First-principles data

Within r2SCAN with semicore states, an O atom (bonded to 2 In, 1 Ga and 1 Zn at 1.91 to 2.20 Å) in amorphous In-Ga-Zn-O (In:Ga:Zn = 2:1:1) (defect-free, quenched sample 1) (remark: such values missed their lab check; a learned potential made the glass; the sign means little, as η is near 1) is found to have a quadrupole coupling C_Q of ¹⁷O of 1.17 MHz.
Within HSE06 on r2SCAN geometries, an O atom (bonded to 2 In and 1 Zn at 1.94 to 2.07 Å) in reduced-density amorphous InGaZnO4 (ρ = 4.75 g cm⁻³) (defect-free, quenched sample 5) (remark: such values missed their lab check; a learned potential made the glass; the sign means little, as η is near 1) is found to have a quadrupole coupling C_Q of ¹⁷O of -5.82 MHz.
Within LAK on r2SCAN geometries, an O atom (bonded to 3 In and 1 Zn; 3.23 Å from the defect) at an O vacancy (charge 0; the missing O was bonded to 2 In and 2 Zn; nearest metals Zn at 1.7 Å, In at 1.8 Å, In at 2.1 Å, Zn at 2.9 Å and Zn at 3.5 Å) in amorphous In-Zn oxide (In:Zn = 1:2) (remark: such values missed their lab check; a learned potential made the glass; it may ionize in a larger cell; the sign means little, as η is near 1) is found to have a quadrupole coupling C_Q of ¹⁷O of 2.32 MHz.
An O atom (bonded to 1 In and 2 Zn; 3.49 Å from the defect) at an O vacancy holding one H (charge +1; as H on metal; the missing O was bonded to 3 In and 1 Ga; nearest metals In at 2.0 Å, In at 2.2 Å, In at 2.3 Å, Ga at 2.8 Å and Zn at 3.2 Å) in amorphous In-Ga-Zn oxide (In:Ga:Zn = 3:1:2) was studied in HSE06 on r2SCAN geometries (remark: such values missed their lab check; a learned potential made the glass), where its quadrupole coupling C_Q of ¹⁷O equals 4.52 MHz.
Within HSE06 on r2SCAN geometries, an O atom (bonded to 3 In; to 3 In and 1 Zn without the defect; 2.95 Å from the defect) at interstitial H (charge +1; as a hydroxyl; nearest metals In at 2.5 Å, Zn at 2.5 Å, Zn at 2.5 Å, Zn at 2.7 Å and In at 2.8 Å) in amorphous In-Ga-Zn-O (In:Ga:Zn = 1:1:4) (remark: such values missed their lab check; a learned potential made the glass; includes a lasting rearrangement of the glass) is found to have a quadrupole coupling C_Q of ¹⁷O of 4.31 MHz.
An O atom (bonded to 1 In, 2 Ga and 1 Zn; 2.51 Å from the defect) at an O vacancy holding one H (charge -1; as H on metal; the missing O was bonded to 1 Ga and 3 Zn; nearest metals Zn at 1.7 Å, Zn at 1.8 Å, Zn at 2.3 Å, Ga at 2.8 Å and In at 3.5 Å) in amorphous In-Ga-Zn oxide (In:Ga:Zn = 1:2:1) was studied in DFT (r2SCAN) (remark: such values missed their lab check; a learned potential made the glass; metals trap two of the electrons, and in HSE06 such forms are almost never as stable as charge +1; the sign means little, as η is near 1), where its quadrupole coupling C_Q of ¹⁷O equals 2.38 MHz and its field-gradient asymmetry η equals 0.92.
Within DFT (r2SCAN), an O atom (bonded to 1 In, 2 Ga and 1 Zn; 2.50 Å from the defect) at an O vacancy holding two H (charge 0; as two H on metals; the missing O was bonded to 2 In and 1 Zn; nearest metals In at 2.0 Å, Zn at 2.3 Å, In at 2.4 Å, Ga at 2.8 Å and Ga at 3.4 Å) in amorphous In-Ga-Zn oxide (In:Ga:Zn = 3:2:1) (remark: such values missed their lab check; a learned potential made the glass) is found to have a quadrupole coupling C_Q of ¹⁷O of -2.99 MHz and a field-gradient asymmetry η of 0.66.
An O atom (bonded to 4 In at 2.13 to 2.32 Å) in amorphous In-Ga mixed oxide with a molar In-to-Ga ratio of 3:1 (defect-free, quenched sample 1) was studied in r2SCAN with semicore states (remark: such values missed their lab check; a learned potential made the glass), where its quadrupole coupling C_Q of ¹⁷O equals -2.00 MHz.